[r2SCAN+rVV10] Ca-doped tetragonal (P42/nmc) Hf0.5Zr0.5O2 with Ca on 3.12% of cation sites and compensating vacancies on 1.56% of O sites, -1% biaxial strain relative to the polar phase's (111) plane, lowest-energy orientation for this phase, one Zr16Hf15CaO63 SQS cell (remark: the tetragonal cell is distorted, and is tetragonal only on average): effective coordination number of Ca = 6.5, mean bond length of Ca = 2.323 Å, effective coordination number of Hf = 6.6, mean bond length of Hf = 2.126 Å, effective coordination number of Zr = 6.7, mean bond length of Zr = 2.150 Å
[r2SCAN+rVV10] polar orthorhombic (Pca21) HfO2 with Ca on 3.12% of the cation sites and compensating vacancies on 1.56% of the O sites, clamped to the polar phase's (001) plane at +3% biaxial strain, in its own lowest orientation, one quasi-random Hf31CaO63 cell: effective coordination number of Ca = 5.9, mean bond length of Ca = 2.320 Å, effective coordination number of Hf = 6.4, mean bond length of Hf = 2.136 Å, effective coordination number of O = 3.3, mean bond length of O = 2.139 Å